First-principles data

Task: estimate the r²SCAN result for Pd3Cu (space group I4/mmm) (remark: the magnetic order is undecided).
Answer: largest atomic moment 0.23 μB, magnetisation 0.13 T, size of the spin polarisation at Fermi level 50 % and lead of parallel spins over the best other order 3 meV per magnetic atom